PET-OMat-S (machine-learned potential) predicts that orthorhombic RuCo₃Si₈ in Cmmm, no. 65 has a wavenumber of the lowest-lying optical phonon at the Brillouin zone centre (negative if imaginary) of 79.25 cm^-1.
GGA-PBE predicts that monoclinic PtIr₃SiGe₃ in Pm, no. 6 has a formation enthalpy of -0.5 eV/atom.
GGA-PBEsol predicts that rhombohedral ScInGa₂O₆ in R3, no. 146 (under biaxial strain of +2.25% in the (0001) plane) has a calculated bandgap of 2.5 eV.
vdW-DF predicts that orthorhombic AuCuCd₂Si₂ in F222, no. 22 has a formation enthalpy of 0.3 eV/atom.
GGA-PBEsol predicts that trigonal Ga₂AlP₂As in P3m1, no. 156 has a formation enthalpy of -0.4 eV/atom.
GGA-PBE predicts that monoclinic Sc₅InN₆ in C2/m, no. 12 has an orientationally averaged effective hole mass (harmonic average) of 0.525 m_0.
PET-OMAD-S (machine-learned potential) gives rhombohedral K₄ZnPAs in R3m, no. 160 (remark: without LO-TO splitting) a highest phonon wavenumber at q = 0 (without LO–TO splitting) of 397 cm^-1.
RPBE predicts that ZnSe (under biaxial strain of -2% in the (001) plane) has an energy relative to the unstrained structure of 3.978 meV atom⁻¹ and an avg. in-plane stress (+ = tension) of -1.289 GPa.